Simulation summary

mTASK predicts that Cd4SSe2Te (space group P3m1) has a harmonic mean of the directional hole effective masses of 0.390 m_0.

LDA gives Cd₂HgZnTe₄ (space group R3m, rhombohedral) a harmonic mean of the directional hole effective masses of 0.082 m_0.

PBEsol gives SrTeSO₆ (space group R3, rhombohedral) (remark: doubtful) a harmonic mean of the directional hole effective masses of 4.290 m_0.

vdW-DF-cx gives MgInAlO₄ (space group R3m, rhombohedral) a harmonic mean of the directional hole effective masses of 2.571 m_0.

r2SCAN+rVV10 gives Sn₄Si₃Ge₃ (space group Cm, monoclinic) (remark: doubtful: the gap is so narrow that the bands may be inverted) a harmonic mean of the directional hole effective masses of 0.067 m_0.

r2SCAN+rVV10 gives CaMg₅As₄ (space group P3̄m1, trigonal) a harmonic mean of the directional hole effective masses of 0.264 m_0.

WC gives Ga₃BP₄ (space group Amm2, orthorhombic) a harmonic mean of the directional hole effective masses of 0.224 m_0.

PBEsol gives ScInN₂ (space group Pmn2₁, orthorhombic) a harmonic mean of the directional hole effective masses of 1.094 m_0, a VRH shear modulus G of 45.95 GPa, an E_Hill of 124.4 GPa, a Hill-averaged Poisson ratio of 0.353 and a longitudinal wave speed cL in a polycrystal of 6.201 km/s.

r2SCAN predicts that MgCd₃S₂Se₂ (space group Fmm2, orthorhombic) has a harmonic mean of the directional hole effective masses of 0.415 m_0.

PBEsol predicts that Li₄OI₂ (space group I4/mmm, tetragonal) (remark: doubtful) has a harmonic mean of the directional hole effective masses of 1.065 m_0.

r2SCAN+D4 predicts that Fr2KSbH2F4 (space group I4/mmm) has a harmonic mean of the directional hole effective masses of 1.029 m_0.

OFR2 gives Na2SeS (space group P63mc) (remark: doubtful) a harmonic mean of the directional hole effective masses of 0.778 m_0.